Simulation summary

conversion of hexafluoroacetylacetonate and CH₃OH to hexafluoroacetylacetone (enol) and CH₃O on rhodium (111) (all species adsorbed), Hhfac: hexafluoroacetylacetone (enol), hfac: hexafluoroacetylacetonate
functional: r2SCAN+rVV10//rev-vdW-DF2
remark: not checked against measurements; the slab's lower magnetic state isn't used
surface reaction energy ΔE, each adsorbate in its own cell: -0.16 eV

ScAl₇N₈ (Cm), W interstitial (Wᵢ), chemically ordered alloy, elemental reservoirs (Δμ_i = 0 for all species)
functional: HSE06 hybrid DFT
remark: a lower state may be missing; a hybrid suits this metal reservoir poorly; not checked against measurements
defect formation energy of the +1 charge state for E_F at the valence band edge: 5.78 eV
defect formation energy of the 0 charge state for E_F at the valence band edge: 9.92 eV

the reaction Ni(iPr-dad)2* → Ni(CH3CH(CH3)NCHCHNC(CH3)CH3)(iPr-dad)* + H* on Ni/Si-terminated NiSi(111) precovered with 13.0 Si per nm², 1.54 nm² cell, iPr-dad: 1,4-diisopropyl-1,4-diazabutadiene
functional: RPBE//rev-vdW-DF2
remark: the search may have missed a lower arrangement of the layer
E_TS relative to the gas-phase reactant: 1.53 eV

isolated Au adatom on one pseudomorphic Au layer grown on W(110)
functional: RPBE
remark: the same calculation in r2SCAN+rVV10 missed its lab check on metal adatoms; the added element's arrangement is assumed
E_b of the adatom relative to the free atom (negative = bound): -2.207 eV

amorphous Al2O3 with 7.2 OH per nm², reaction OH* + MeSH → SMe* + H2O (MeSH = methanethiol), 1.11 nm² cell, gas at 10 Pa
functional: transition-state theory on r2SCAN+rVV10
remark: this method missed its lab check on sticking probabilities; no saddle was found; one patch of a glass that a learned potential made; the product isn't quite the equation's; the slab has a lower form
log10 of net reaction events per site per second at 150 °C, disregarding competing reactions: -3.9
log10 of net reaction events per site per second at 250 °C, disregarding competing reactions: -3.0
log10 of net reaction events per site per second at 350 °C, disregarding competing reactions: -2.3
log10 of net reaction events per site per second at 450 °C, disregarding competing reactions: -1.8

amorphous InGaZnO4, O atom (bonded to 3 In at 2.02 to 2.21 Å), defect-free, quenched sample 4
functional: HSE06 on r2SCAN geometries
remark: such values missed their lab check; a learned potential made the glass
C_Q(¹⁷O): 5.57 MHz

isolated neutral S–In atom pair, S → In (at rest), vs. E_lab, classical scattering on the repulsive part of V(r), lowest state found
functional: scalar-relativistic r2SCAN
remark: not checked against measurements
S_n(E = 128 eV): 174 eV Å²
S_n(E = 384 eV): 318 eV Å²
S_n(E = 1279 eV): 564 eV Å²

a-Si₃N₄ with 4.3 NH₂/nm² and 4.3 NH/nm², reaction Hf(NEtMe)4 → HfC12H32N4* (in which the surface's N-Si bond parts; Hf(NEtMe)4 = tetrakis(ethylmethylamido)hafnium), 10 Pa gas pressure, 2.33 nm² cell
functional: transition-state theory on optB88-vdW//r2SCAN+rVV10
remark: r2SCAN+rVV10 missed its lab check on sticking probabilities; its edge-sharing tetrahedra may be unusually reactive; one patch of a glass that a learned potential made; other bonds change too; the slab has a lower form; with estimated vibrations
log10 of net reaction events per site per second at 150 °C, disregarding competing reactions: -6.0
log10 of net reaction events per site per second at 250 °C, disregarding competing reactions: -5.8
log10 of net reaction events per site per second at 350 °C, disregarding competing reactions: -5.7
log10 of net reaction events per site per second at 450 °C, disregarding competing reactions: -5.5

elementary step BBB* + * → B2* + B* on TaSi₂(10-12) with Si termination
functional: harmonic transition-state theory on RPBE//rev-vdW-DF2
remark: the surface itself rearranges; the saddle has no imaginary mode on a rigid slab
decadic logarithm of the forward rate coefficient in s⁻¹ at 200 °C: 8.4
decadic logarithm of the forward rate coefficient in s⁻¹ at 300 °C: 9.2
decadic logarithm of the forward rate coefficient in s⁻¹ at 400 °C: 9.7

rearranged MnI₃⁺ → MnI₂ + I⁺ (gas phase)
functional: ωB97M-V//ωB97X-D3(BJ)
remark: not checked against measurements; includes a large, rough spin-orbit shift
E_diss at 0 K: 2.49 eV

tetragonal polymorph of ZrO₂ (P42/nmc) with 3.12% of its cation sites taken by Ba and 6.25% by Nb, stress-free, Zr₂₉Nb₂BaO₆₄ SQS supercell, one configuration
functional: r2SCAN meta-GGA
remark: not checked against measurements; the tetragonal cell is distorted, and is tetragonal only on average; the cell is held, and may deform if free
mean optical dielectric constant: 5.10

Pt on Mo's site in free-standing monolayer 2H-MoSe2
functional: rev-vdW-DF2
q at E_F = E_VBM + E_g/2: 0.00 e

vitreous Si₂N₂O, one H2 molecule, diffusion bottleneck in one simulation cell, ring of 5 Si + 5 N, center 2.09 Å from the nearest unperturbed host atom, closest contact d(H–O) = 2.21 Å
functional: r2SCAN+rVV10
remark: not checked against measurements; a learned potential made the glass
activation energy of permeability (peak of the lowest-barrier path across the glass, gas-phase reference): 1.13 eV
migration energy E_m (deepest site to the peak of the lowest-barrier path across the glass): 1.13 eV
ZPE correction to the permeation barrier: 0.18 eV

CH₃CC on tetragonal MoSi₂(112) with Si termination
functional: rev-vdW-DF2
remark: the surface itself rearranges
Bader charge on the adsorbate (net): -2.22 e
adsorption-induced work function change at a coverage of one adsorbate per 1.24 nm²: -0.15 eV
ω_max of the adsorbate (harmonic): 2979 cm⁻¹

Cu/N/Cu sandwich with fcc (111) leads and an N coverage of 12 atoms/nm², written from bottom to top, close-packed rows parallel, upper lead a twin of the lower
functional: PBEsol + Landauer transport
remark: the same calculation in r2SCAN missed its lab check on sharp joins of pure metals; an idealized interface; a lower structure may exist
AR: 3.18 fΩ m²
mean probability of electron backscattering at the interface: 78.0 %
Landauer conductance per unit cross-sectional area: 0.2454 ×10¹⁵ S/m²

Ir (Fm-3m), free-standing 0.68 nm thick (110) film, slab of 5 atomic layers, ordered H adlayer (9.5 atoms/nm²) on the top surface, 300 K, transport along [001]
functional: r2SCAN meta-GGA
remark: not checked against measurements; magnetic here, unlike the bulk, perhaps spuriously; functionals differ widely on its moments
ballistic conductance per unit width: 9.83 G₀/nm
specific ballistic conductance G_b/A: 1.12 ×10¹⁵ S/m²
ballistic conductance per unit area relative to bulk: 0.553
conductivity relative to bulk at the same constant relaxation time: 0.246
majority-spin fraction of the ballistic conductance: 49 %
ballistic conductance relative to the clean film along the same crystal direction: 0.861

4H-SiC (P6₃mc), P-on-C substitution (P_C), 4H polytype, charge +1, C3v symmetry, atom: the defect's P, with 4 Si as neighbours
functional: HSE06 at r2SCAN's lattice
Einstein wavenumber ν̃_E in the stiffest direction with the remaining atoms held fixed: 487 cm⁻¹

bixbyite In₂O₃, N interstitial (Nᵢ), at the lowest point of the migration energy curve
functional: r2SCAN meta-GGA
remark: a rival form or path lies close; not checked against measurements
charge-state +3 relaxation volume, Fermi level pinned to the valence band edge: 17.5 Å³
relaxation volume (charge state +3, electron reservoir at the CBM): 33.7 Å³

HfO₂ in the polar orthorhombic phase (space group Pca2_1, No. 29) with uncompensated V_O on 1.56% of O sites, (111) film at +2% biaxial strain, Hf32O63 cell, uniform polarization reversal with oxygen crossing the cation planes, through Pbcm
functional: DFT-LDA
remark: not checked against measurements
ferroelectric switching barrier: 176.7 meV per formula unit
energy of the polarization-reversed state with respect to the starting state, for a fixed dopant arrangement: 0.2 meV per formula unit
c-axis spontaneous polarization, half the polarization change on switching: 69.5 μC cm⁻²

Al₅W in amorphous form, generated by melt quenching
functional: DFT (PBEsol)
remark: a learned potential made the glass
volumetric mass density: 5.41 g cm⁻³
volume change from the P6322 crystal with as many atoms (uncertain by 0.5 points or more): 7.8 %

amorphous indium gallium zinc oxide with an atomic ratio of In:Ga:Zn = 2:2:1, O atom (neighbours Ga at 1.78 Å (which has 4 O), Zn at 2.00 Å (5 O), In at 2.08 Å (6 O); 3.02 Å from the defect) at interstitial H (charge -1; as H on metal; nearest metals Ga at 1.6 Å, Ga at 2.4 Å, Zn at 2.5 Å, Zn at 3.0 Å and In at 3.5 Å)
functional: HSE06 on r2SCAN geometries
remark: such values missed their lab check; a learned potential made the glass; usually not the lowest form at this charge; includes a lasting rearrangement of the glass; the sign means little, as η is near 1
C_Q(¹⁷O): -4.15 MHz
EFG asymmetry parameter η: 0.96

the aqueous cleavage of the Si-O bond of Si(OH)3-OSi(OH)3 (a cluster model of SiO2) by acid hydrolysis with H3O⁺, 1 further explicit water, etchant at 1 mol/L, associative path
functional: LC-ωPBE-D3(BJ)/SMD//B3LYP-D4
remark: this method missed its lab check; in ωB97M-V/SMD it lies below a neighboring minimum, so is no barrier from that side; with so few waters the separated reactants lie too high, so the etchant seems too reactive
Gibbs energy of activation for TS1 measured from the separated reactants (Si-O formation and H transfer, 25 °C): 73.5 kJ mol⁻¹

the gas-phase ion-pair formation e⁻ + GaMe(nBu) → Ga(nBu)⁺ + CH3⁻ + e⁻
functional: B2GP-PLYP-D3(BJ)//ωB97X-D3(BJ)
remark: not checked against measurements
reaction threshold energy from thermochemistry at 0 K: 8.63 eV

SiH₂OC(CH₃)(CHC(CH₃)(O)) surface species on Mo(110)
functional: r2SCAN+rVV10//rev-vdW-DF2
remark: the same calculation in rev-vdW-DF2 missed its lab check
formation energy referenced to gas-phase CH₄, H₂O, SiH₄ and H₂: 1.30 eV